First-principles data

Calculations on orthorhombic GaMg6Li in Amm2 with linear response in PBEsol yield an electron-phonon coupling λ of 0.35.
Calculations on tetragonal Sr2Ba3Ge3 in I-42m with DFT-r2SCAN yield a formation energy of -0.63 eV per atom.
Calculations on orthorhombic ZrK2P2 in Ibam with r2SCAN+rVV10 yield a magnetic moment of 0.00 μB per atom.
Calculations on monoclinic Al4Ga2O9 in C2/c (temperature: 300, carriers: holes, doping: 19) with r2SCAN's bands with HSE06's correction to the gap (with spin-orbit coupling) yield a calculated band gap with spin-orbit coupling of 6.41 eV.
Calculations on CaIr3B4 in P63/m with r2SCAN+rVV10 yield a magnetic moment of 0.00 μB per atom.
With r2SCAN, of the electrons alone, at long wavelengths, we obtain for trigonal Re2WRb4O12 in P-3 a refractive index of 1.593 and a birefringence of 0.024.
Calculations on orthorhombic CuTiHf in Imma with a learned potential, on a structure that the potential relaxed and DFT didn't yield a volume by a learned potential, on a structure that it relaxed and DFT didn't of 16.96 Å³ per atom, a formation energy by a learned potential, on a structure that it relaxed and DFT didn't of 0.016 eV per atom and an energy above rivals by a learned potential, on a structure that it relaxed and DFT didn't of 130 meV per atom.
Calculations on hexagonal Au5Ca3 in P-62m (wavelength: 633, thickness: 10) with PBEsol, from the optical spectrum yield a plasma energy of the free electrons of 5.02 eV.
With DFT-r2SCAN, we obtain for trigonal V3TiC2As2 in P3m1 a formation energy of -0.73 eV per atom.
Calculations on rhombohedral InNaCl2 in R-3m with DFT-HSE06 yield a calculated least direct gap of 3.63 eV.
Calculations on monoclinic CdBiSe2I in C2/m with DFT-HSE06 yield a calculated band gap of 2.03 eV.
Calculations on cubic Zn3Ni in Fm-3m with DFT-r2SCAN yield a share of sunlight that a flat surface absorbs of 32 %, a transmittance of daylight through a film 200 nm thick of 0.0 %, a ratio of the second-greatest to the greatest of the three principal plasma energies of 1, a reflectance at 555 nm of 34 %, a plasmonic quality −ε1/ε2 at 555 nm of 0.00 and a contrast of the reflectance between polarisations at 555 nm of 0 points.
Calculations on trigonal MgYCI in P-3m1 with a calculation of effective masses (r2SCAN on HSE06+D3's structure, without spin-orbit coupling) yield an electron mass in the lightest direction of 0.73 mₑ, an electron mass in the heaviest direction of 15.47 mₑ, a density-of-states mass of the electrons of 4.55 mₑ, an electrons' distance to the next band at their edge of 0.08 eV, an electrons' least distance to the next band, among the states near their edge of 0.07 eV and a mean hole mass of 0.62 mₑ.
With DFT-PBE, we obtain for Fe3GaH in Pm-3m a magnetic moment of 1.25 μB per atom.
Calculations on KWB3O8 in P1 with DFT-r2SCAN yield a volume of 13.5 Å³ per atom.
With DFT-r2SCAN, we obtain for IrAsS in Pmn21 a calculated band gap of 1.12 eV.
Calculations on orthorhombic WO3 in P212121 with DFT-r2SCAN yield a static dielectric constant of 41.0. In the lab, WO3 (P21/c) shows a static permittivity of 300.
Calculations on monoclinic SbOBr in P21/m with DFT-r2SCAN yield a magnetic moment of 0.00 μB per atom.
With DFT-r2SCAN, we obtain for LiYS2 in P3m1 a density-of-states mass of the electrons of 5.03 mₑ, an electron mass in the lightest direction of 0.60 mₑ, an electron mass in the heaviest direction of 29.57 mₑ, an electrons' distance to the next band at their edge of 2.35 eV, a density-of-states mass of the holes of 1.98 mₑ and a hole mass in the lightest direction of 0.70 mₑ.
With r2SCAN+D4, we obtain for Hg3RhSe2F5 in C2/m a formation energy of -1.22 eV per atom.
Calculations on rhombohedral ScYSe2 in R-3m with DFT-r2SCAN yield a volume of 22.1 Å³ per atom.
Calculations on PbF2 in P63mc with DFT-r2SCAN yield a hydrostatic piezoelectric coefficient of 33.0 pC/N, a least principal strain coefficient in a field along the polar axis of 3.8 pC/N, a largest piezoelectric shear coefficient of 129.9 pC/N and a largest coupling of a shear thickness vibration of 39.9 %.
Calculations on trigonal UTl2O4 in P-3m1 (temperature: 300) with r2SCAN+rVV10 yield a lattice thermal conductivity in r2SCAN with dispersion forces at 300 K in the best direction of 2.5 W/(m K), a mean lattice thermal conductivity with one isotope of each element at 300 K by the Boltzmann equation in r2SCAN of 1.94 W/(m K), a mean width of the phonons, as a share of their frequency, in r2SCAN with dispersion forces at 300 K of 6.2 %, a share of the lattice thermal conductivity that is tunnelling between modes at 300 K by the Boltzmann equation in r2SCAN of 13 %, a share of the heat-carrying phonons' scattering that is by four-phonon collisions at 300 K by the Boltzmann equation in r2SCAN of 14 % and a free path beyond which half of the heat is carried at 300 K by the Boltzmann equation in r2SCAN of 4.5 nm.
With DFT-r2SCAN, we obtain for cubic Sn3YTe4 in Pm-3m a width of the clear window above the lowest plasmon of 0.12 eV, a width of the hyperbolic range of photon energy of 0.00 eV, a chroma C* of 13, a lightness L* of 87, a redness a* of -6 and a yellowness b* of 12.
With phonons alone in r2SCAN, at 300 K, we obtain for orthorhombic CdAu2Rb2 in Immm a mean free path of electrons at 300 K in r2SCAN of 10.6 nm.
With r2SCAN+rVV10, we obtain for orthorhombic Bi2CsClF6 in Pnnm a static dielectric constant of 15.5.
With r2SCAN+rVV10, we obtain for ErSCl in Pmmn a volume of 25.7 Å³ per atom.
With DFT-r2SCAN, we obtain for tetragonal InTlK2S4 in I-42m a formation energy of -0.96 eV per atom.
With r2SCAN+rVV10, we obtain for CsCuSe4 in P212121 a density of 4.95 g/cm³, an energy above competing phases of -1 meV/atom and a cohesive energy of 3.12 eV/atom.
With DFT-r2SCAN, we obtain for tetragonal CaGe3Sb3Te in P4/mmm (remark: the magnetic order is undecided) a largest atomic moment of 0.08 μB, a magnetisation of 0.02 T, a size of the spin polarisation at Fermi level of 3 % and a lead of parallel spins over the best other order of 1 meV per magnetic atom.
With DFT-PBEsol, we obtain for CaSnAs in P4/nmm a formation energy of -0.75 eV per atom.
With DFT-r2SCAN, we obtain for monoclinic Be3Na2O4 in C2 a static dielectric constant of 8.0.